First-principles data

hexagonal Rb2K3AuP2 (rubidium potassium gold phosphide) in P63/mmc | r2SCAN+rVV10 | hole effective mass mh* in the (001) plane: 2.2 mₑ | m*h,∥c: 1.5 mₑ
FeRe2O8 in C2/m | r2SCAN+U+rVV10 | hole effective mass along the b axis: 1.6 mₑ
rhombohedral KSnCl3 (potassium trichlorostannate) in R3c | r2SCAN+rVV10 | hole effective mass mh* in the (001) plane: 1.4 mₑ | m*h,∥c: 4.3 mₑ
orthorhombic Na2SrHgSb2 (sodium strontium mercury antimonide) in Pmc21 | r2SCAN+rVV10 | effective hole mass parallel to a: 0.12 mₑ | m*h,∥c: 0.96 mₑ | hole effective mass along the b axis: 16 mₑ
C13H19NO4 in P21 | r2SCAN+rVV10 | hole effective mass along the b axis: 26 mₑ
Cs3BiBr6 in P42/m | r2SCAN+rVV10 | hole effective mass mh* in the (001) plane: 22 mₑ | m*h,∥c: 2.2 mₑ
Rb2TlAs in P21/m | r2SCAN+rVV10 | hole effective mass at 19 degrees from the crystallographic a direction: 0.87 mₑ | hole effective mass along the b axis: 1.7 mₑ | hole effective mass mh* at 19° from the (001) normal: 5.5 mₑ
orthorhombic O6 Rb1 Se2 Y1 in Pnma | r²SCAN | effective hole mass parallel to a: 1.5 mₑ | m*h,∥c: 2.9 mₑ | hole effective mass along the b axis: 6.8 mₑ